Simulation summary

* PbMgSSe (R3m, rhombohedral), R3m ordering, 50% unlike pairs: SevenNet-0 (machine-learned potential) atomic volume 23.8 Å³ per atom
* Y5ScPt3Pd3 (Imm2, orthorhombic): MACE-MPA-0 (machine-learned potential) Hill shear modulus 31.56 GPa, Hill-averaged Young's modulus 85.43 GPa, isotropic Poisson ratio (VRH) 0.353, longitudinal sound speed in the polycrystalline material 3.888 km/s, transverse sound velocity vt of the polycrystalline aggregate 1.852 km/s, Debye temperature from elastic constants 224.9 K
* ReSTe (F-43m, cubic): r2SCAN bulk modulus B 80 GPa
* Ag4SiGeS6 (P1, triclinic), +2% strain along the [100] axis, no transverse cell relaxation: r2SCAN conduction-band effective mass 0.21 mₑ
* Nb3Ru (Pm-3n, cubic), +1% strain along the [111] axis, no transverse cell relaxation: r2SCAN electronic density of states near the Fermi level (within about 0.2 eV) 0.672 states/eV per atom, E_strained − E_unstrained 1.550 meV/atom, uniaxial stress (+ tensile, − compressive) 2.877 GPa
* NaAg6Sn2 (P4/mmm, tetragonal): PBEsol lowest optical-branch frequency at the BZ center (negative for an imaginary mode) 53.95 cm-1
* FeRu3 (Pmm2, orthorhombic): HSE06 computed band gap Eg 0.00 eV
* Pt2PbGe2 (P6_3/mmc, hexagonal): PET-MAD-S 1.6 (machine-learned potential) atomic volume 19.8 Å³ per atom
* C20H18F2N2O4 (P-1, triclinic): HSE06+D3(BJ) computed Eg (direct) 2.183 eV
* Hf2SiGeO8 (Cmmm): PBEsol transverse sound velocity vt of the polycrystalline aggregate 4.041 km/s, Debye temperature from elastic constants 612.1 K
* Pt2Co5Ni3 (P3m1, trigonal): PET-OMat-S (machine-learned potential) E_f 0.03 eV atom⁻¹
* Ti3Fe2Pd (P4/mmm, tetragonal): MACE-MPA-0 (machine-learned potential) atomic volume 13.9 Å³ per atom
* NbCoSi (P-62m, hexagonal): SevenNet-0 (machine-learned potential) (remark: doubtful: it relaxed to a cell whose proportions differ from the given one's by over 8%) lowest optical-branch frequency at the BZ center (negative for an imaginary mode) 98.97 cm-1
* YSO (Cm, monoclinic): SCAN+rVV10 (remark: doubtful) conduction-band effective mass 1.74 mₑ
* Fe4PtNi5 (C2/m, monoclinic): BEEF-vdW net magnetic moment μ 1.44 Bohr magnetons per atom
* In3Ga2As5 (C2, monoclinic): r2SCAN As-site bond length averaged over the 4 nearest neighbours 2.570 Å
* Cd3Ga3Si2SbO14 (P321, trigonal): SevenNet-0 (machine-learned potential) (remark: without LO-TO splitting) highest optical phonon frequency at Γ 936 cm-1
* Y6ScAlN8 (P2/m): MACE-MPA-0 (machine-learned potential) E_f -1.59 eV atom⁻¹
* Ni7PtSn8 (P-3m1): r2SCAN+SOC electronic density of states near the Fermi level (within about 0.4 eV) 0.441 states/eV per atom
* NiPd5Si3 (I-4m2, tetragonal): SevenNet-l3i5 (machine-learned potential) atomic volume 15.3 Å³ per atom
* AlSe2 (P63/mmc): r2SCAN+D3(BJ) E_f -0.50 eV atom⁻¹
* Sc5CuSe6S2 (R3m, rhombohedral), biaxial ε∥ = -1%, (0001) plane: PBEsol computed band gap Eg 0.77 eV
* Au2In4Sn (I4mm): PET-OMat-S (machine-learned potential) atomic volume 24.6 Å³ per atom
* HfZr2Pd4As4 (Pm, monoclinic), +2.25% strain along the [001] axis, no transverse cell relaxation: PBEsol E_strained − E_unstrained 6.702 meV/atom, uniaxial stress (+ tensile, − compressive) 5.289 GPa